Calculated properties

Q: What does SevenNet-0 (machine-learned potential) give for FeMn$_2$Si$_2$ (space group #71) (remark: doubtful: it relaxed to a cell whose proportions differ from the given one's by over 8%)?
A: The average volume per atom is 12.1 Å3/atom.